Computed values

r2SCAN predicts that AlAuCu [C2/m] has a number of electrons in occupied 3d states per Cu atom of 9.8, an E_F-referenced center of mass of the occupied Cu 3d partial DOS of -3.03 eV, a number of electrons in occupied 5d states per Au atom of 9.6, an E_F-referenced center of mass of the occupied Au 5d partial DOS of -5.77 eV, a number of electrons in occupied 3p states per Al atom of 2.3 and an E_F-referenced center of mass of the occupied Al 3p partial DOS of -4.12 eV.
r2SCAN gives Ge2Pd3 [Cmcm] an optical reflectivity R at 450 nm of 52 %, an optical reflectivity R at 550 nm of 57 %, an optical reflectivity R at 633 nm of 58 % and an optical reflectivity R at 650 nm of 59 %.
r2SCAN gives Cu3La3Ni2 [Cmcm] a hyperbolic window width of 0.00 eV and a ⟨ε_2^inter⟩ (800–2500 nm) of 42.
r²SCAN+U predicts that Ni2O8Rh3 [C2/m] has an average net Bader charge per Ni atom of 1.37 e, an average net Bader charge per Rh atom of 1.58 e and an average net Bader charge per O atom of -0.94 e.
r²SCAN+rVV10 gives Cl5K2Sb [P2_1/c] a hole effective mass m_h* at 6° from [100] of 2.0 m0, a hole eff. mass (6° from ab-plane normal) of 16 m0 and a m_h* along b of 24 m0.
r2SCAN predicts that Ag8CuF6 [P-1] has an average net Bader charge per Ag atom of 0.38 e, an average net Bader charge per Cu atom of 1.36 e and an average net Bader charge per F atom of -0.74 e.
r2SCAN predicts that Co2In3Ti3 [P-62m] has a mean Bader atomic volume of titanium of 11.2 Å^3, a mean Bader atomic volume of cobalt of 17.4 Å^3 and a mean Bader atomic volume of indium of 21.6 Å^3.
r²SCAN+U+rVV10 gives Br8Pb3V [R-3m] a total magnetic moment per atom of 0.00 Bohr magnetons per atom.